When In1 Mo1 O2 (#166) is calculated with r2SCAN+U, the shear modulus is 43 GPa and the elastic modulus (E) is 116 GPa.
When PtSnO4 (I4/m) is calculated with DFT-r2SCAN, the shear modulus is 19 GPa and the elastic modulus (E) is 52 GPa.
We ran DFT-r2SCAN on Pt1 Ti1 V2 (#131) and found that its shear modulus is 105 GPa and its elastic modulus (E) is 267 GPa.
When wurtzite MgS (#186) is calculated with DFT-r2SCAN, the shear modulus is 21 GPa and the elastic modulus (E) is 56 GPa.
When Cl1 K2 Na1 Se2 Te1 (#38) is calculated with r2SCAN+rVV10, the shear modulus is 8 GPa and the elastic modulus (E) is 22 GPa.
When Ba4 O10 Zr3 (#139) is calculated with DFT-r2SCAN, the shear modulus is 77 GPa and the elastic modulus (E) is 195 GPa.
We ran DFT-r2SCAN on LaY3Sb4 (Pm-3m) and found that its shear modulus is 38 GPa and its elastic modulus (E) is 94 GPa.
When Ca1 O4 Sc2 (#227) is calculated with DFT-r2SCAN, the shear modulus is 52 GPa and the elastic modulus (E) is 139 GPa.